Crystal  Symmetry  System  Method  Remark  net spin moment [μ_B/atom]  measured
tetragonal Pb2MnCa  I-4m2  -  DFT-LDA  -  0.00  -
trigonal SnEuNAs  P3m1  -  r2SCAN meta-GGA  -  1.78  -
L12 Pt3Fe  -  -  r2SCAN meta-GGA  not the ground state  1.18  Pt3Fe (disordered, Fm-3m): saturation moment per atom 1 μB (disordered by plastic deformation, 24.9 at.% Fe)
YMn6Sn6  P6/mmm  -1.2% uniaxial strain along [0001]  SCAN  -  1.35  -
CdMnS2  Cm  -  PBE+U  -  0.00  -
CoAuCuIn  F-43m  -  DFT (PBE)  -  0.15  -
HfVO4  I-4m2  started as Imm2  DFT (PBEsol)  -  0.17  -
γ′-Fe4N  Pm-3m  spins ferromagnetic  rSCAN  -  2.16  Fe4N (Pm-3m): saturation moment per atom 1.8 μB (approximate, magnetometer)
bcc Fe  -  -  DFT (PBEsol)  -  2.13  saturation moment per atom 2.22 μB (ground state)
hexagonal PdCo  P-6m2  -  PW91  -  1.08  PdCo (Fm-3m): saturation moment per atom 1.16 μB (extrapolated to 0 K and infinite field, magnetic induction)
hexagonal MoFe2  P63/mmc  -  LAK  -  1.79  -
ferberite (FeWO4)  P2/c  -  DFT (PBE)  -  0.67  -
trigonal Pt2VSe4Te2  P-3m1  at 4 GPa  MS2  -  0.18  -
Ni4SiPd3  Pm  -  DFT (PBE)  -  0.14  -
MnFePtNi9  P4mm  -  DFT (PBE)  -  0.99  -
cubic FeZrCa2O6  Fm-3m  -  DFT (PBE)  doubtful  0.20  -